First-principles data

compound & case & theory & remark & result \\
\hline
amorphous SiO$_{2}$ surface with an OH density of 4.1 nm⁻² & reaction O-H* + MoO2Cl2 → O-MoO2Cl* + HCl at a full inhibitor layer of (dimethylamino)dimethyl(octyl)silane (bound by SiMe2(nOct)(NMe2) + H* → SiC10H23* + C2H7N; 2.8 per nm²), less one molecule per cell,, 1.45 nm² supercell & HSE06-D3(BJ)//r2SCAN+rVV10 & not checked against measurements; one patch of a glass that a learned potential made; the reference layer relaxed to a lower form; the slab has a lower form & TS energy relative to separated reactants 0.22 eV; E$_{a}$ from the adsorbed state 0.99 eV; reaction energy from the separated reactants to the adsorbed products 0.11 eV; reaction energy including product desorption, relative to the separated reactants 0.06 eV \\
TiN(111), with a full layer of O in the places of the next N, and H on one O in three, carrying the product of O-H* + CoCp2 → O-Co(C5H5)* + CpH & reaction Co(C5H5)* + H2 → CoH(C5H5)* + H* (with that H on an atom that held the fragment), 0.93 nm² cell, gas at 10 Pa & transition-state theory on optB88-vdW//r2SCAN+rVV10 & not checked against measurements; the precursor's own reaction is doubtful; the reference surface isn't in its lowest form; with estimated vibrations & log10 of the rate constant from the adsorbed state in s⁻¹ at 250 °C 4.5 \\
amorphous HfO2 with 6.7 OH per nm² & reaction O-H* + Hf(OiPr)4 → O-Hf(OiPr)3* + iPrOH (Hf(OiPr)4 = tetraisopropoxohafnium) at a full inhibitor layer of aniline (bound by aniline + OH* → C6H6N* + H2O; 4.2 per nm²), 1.19 nm² cell, gas at 10 Pa & transition-state theory on HSE06-D3(BJ)//r2SCAN+rVV10 & not checked against measurements; a surface atom is drawn up, over an unknown barrier; an unconfirmed saddle; crowded by its periodic images; one patch of a glass that a learned potential made; with estimated vibrations & log10(net TOF / s⁻¹) at 150 °C, without competing reactions -15.0; log10(net TOF / s⁻¹) at 250 °C, without competing reactions -13.1; log10(net TOF / s⁻¹) at 350 °C, without competing reactions -11.8 \\
pristine W(110) & reaction C6H5S* + H2O → PhSH + OH* at a full inhibitor layer of benzenethiol (bound by PhSH → C6H5S* + ½ H2; 2.0 per nm²), lateral cell area 1.48 nm², under 10 Pa of gas & transition-state theory on r2SCAN+rVV10 & this method missed its lab check on layers' densities and losses & Arrhenius E$_{a}$ of the reaction from the adsorbed state at 250 °C 0.92 eV; log10 of the prefactor of the reaction from the adsorbed state in s⁻¹ at 250 °C 11.3; log10 of the rate constant from the adsorbed state in s⁻¹ at 250 °C 2.4; log10 of the reverse rate constant in s⁻¹ at 250 °C 11.7; E$_{a}$ for desorption of the gaseous product (Arrhenius, 250 °C) 3.13 eV; log10 of the pre-exponential factor for product desorption in s⁻¹ at 250 °C 19.8 \\